Computed values

| formula | case | method | remark | result |
|---|---|---|---|---|
| initially bare Cu(110), after adsorbing 1.4 Br per nm² | 0.72 nm² cell | r2SCAN+rVV10 | - | mean net atomic charge (Bader) of added Br with 2 Cu neighbours -0.48 e; mean bonded Br-Cu interatomic distance, added Br attached to 2 Cu 2.373 Å |
| TiN (100) surface, bare before adsorption, with 16.8 × 10¹⁴ H atoms/cm² adsorbed | A = 0.71 nm² per surface cell | r2SCAN+rVV10 | a rebuilt layer, which a real surface needn't reach | mean net atomic charge (Bader) of added H with 1 N neighbours 0.41 e; mean bonded H-N interatomic distance, added H attached to 1 N 1.019 Å |
| OH-terminated a-InGaZnO4 with 5.2 HF/nm² adsorbed (rearranged structure) | A = 1.16 nm² per surface cell | r2SCAN+rVV10 | a rebuilt layer, which a real surface needn't reach; one patch of a glass that a learned potential made | mean net atomic charge (Bader) of added H with 1 O neighbours 0.64 e; mean bonded H-O interatomic distance, added H attached to 1 O 1.003 Å |
| a rearranged form of bare monoclinic HfO2(001), after adsorbing 0.9 HF per nm² | 1.05 nm² cell | r2SCAN+rVV10 | - | mean net atomic charge (Bader) of added F with 1 Hf neighbours -0.76 e; mean bonded F-Hf interatomic distance, added F attached to 1 Hf 1.961 Å |
| clean (10-10) surface of AlN following HCl adsorption to a coverage of 3.2 molecules/nm² | A = 0.93 nm² per surface cell | r2SCAN+rVV10 | - | mean net atomic charge (Bader) of added H with 1 N neighbours 0.40 e; mean bonded H-N interatomic distance, added H attached to 1 N 1.024 Å |
| fluorinated bixbyite In2O3(111) (3.4 bridging F/nm²) after adsorption of 1.1 HF/nm² | A = 1.78 nm² per surface cell | r2SCAN+rVV10 | a rebuilt layer, which a real surface needn't reach | mean net atomic charge (Bader) of added H with 1 O neighbours 0.62 e; mean bonded H-O interatomic distance, added H attached to 1 O 0.980 Å |
| initially bare anatase TiO2(101), after adsorbing 5.2 HCl per nm² | 1.16 nm² cell | r2SCAN+rVV10 | - | mean net atomic charge (Bader) of added Cl with 1 Ti neighbours -0.58 e; mean bonded Cl-Ti interatomic distance, added Cl attached to 1 Ti 2.275 Å |
| initially unpassivated aluminum (110) surface with oxygen adsorbed to an areal density of 1.1 atoms/nm² | A = 0.90 nm² per surface cell | r2SCAN+rVV10 | - | mean net atomic charge (Bader) of added O with 3 Al neighbours -1.84 e; mean bonded O-Al interatomic distance, added O attached to 3 Al 1.848 Å |